amorphous InGaZnO4 quenched at 270 K/ps, In atom (neighbours O at 2.04, 2.08, 2.09, 2.12 and 2.21 Å; nearest metal Zn at 2.92 Å; 3.35 Å from the defect) at interstitial H (charge 0; as H on metal; nearest metals Zn at 1.7 Å, Ga at 2.4 Å, Zn at 2.5 Å, Ga at 2.8 Å and In at 3.0 Å) by LAK on r2SCAN geometries (remark: a learned potential made the glass; the structure isn't a minimum in HSE06; the isotropic part lacks core polarization; this form is never the stable one in HSE06) -> ¹¹⁵In isotropic hyperfine coupling constant -61.4 MHz, ¹¹⁵In A-tensor principal value (smallest by absolute value) -58.5 MHz, ¹¹⁵In HFCC (intermediate-magnitude principal component) -61.8 MHz, largest-magnitude eigenvalue of the In-115 hyperfine matrix -63.8 MHz